[r2SCAN] NbPd₄Zn₅ (P4/mmm, tetragonal): G = 50.4 GPa, modulus of elasticity = 137 GPa, Poisson's ratio ν = 0.36, mass density = 9.80 g cm⁻³, hydrostatic bulk modulus = 159 GPa, universal anisotropy index A^U = 3.9
[r2SCAN] Pt₁₂Ga₃Sb (P4/mmm, tetragonal): ⟨q_Bader⟩(Pt) = -0.34 e, ⟨q_Bader⟩(Ga) = 0.99 e, ⟨q_Bader⟩(Sb) = 1.10 e
[r2SCAN] Mg₆PdCu (I4/mmm, tetragonal): L* value = 91, CIE 1976 a* coordinate = 0.00, CIELAB b* = -2, CIELAB chroma C* = 2
[HSE06] Tl₂TiI₂Cl₄ (I4/mmm, tetragonal): theoretical Eg^dir = 2.08 eV, theoretical energy gap including spin-orbit interaction = 1.89 eV, theoretical Eg^dir (with SOC) = 2.04 eV
[r2SCAN+rVV10] C₂₄H₂₆Cr (P-1, triclinic): electron density-of-states effective mass = 11 m_0, Nc at 300 K = 8.8e+20 cm⁻³, ΔE to next CB (same spin) = 0.37 eV, effective mass of a hole (m*h) = 18 m_0, valence band DOS mass = 11 m_0, effective valence band density of states (300 K) = 9.3e+20 cm⁻³
[r2SCAN+rVV10] CeH2I3 (P-1): Ce spin moment magnitude (with SOC) = 1.02 μ_B, total spin moment (SOC included) = 0.99 μB per formula unit
[r2SCAN shifted to the HSE06 gap] α-TaO(PO₄): refractive index n (λ → ∞) = 1.88, electronic contribution to the dielectric constant = 3.54, n(589 nm) = 1.91, long-wavelength Δn = 0.108, refractive-index anisotropy at 589 nm = 0.117, Vd = 39
[r2SCAN] BaPtCm₂O₅ (P4/mbm, tetragonal): in-plane (ab) hole effective mass = 5.1 m_0, hole effective mass along [001] = 6.3 m_0
[r2SCAN] NiAg₂Au₈ (C2/m, monoclinic): ΔHf = 0.0 eV atom⁻¹
[HSE06] Bi₂SbS₄I (C2/m, monoclinic): theoretical energy gap = 0.8 eV
[r2SCAN] Y₃CoGa₃Ge₂ (P-62m, hexagonal): fractional change in magnetic moment per fractional change in volume = 12.4, hydrostatic bulk modulus = 86.3 GPa
[r2SCAN] Eu₂Ni₂Al₃ (C2/m, monoclinic): ρλ product along the least favorable axis = 22.1 ×10⁻¹⁶ Ω m², spin polarization P of the electric current = -16 %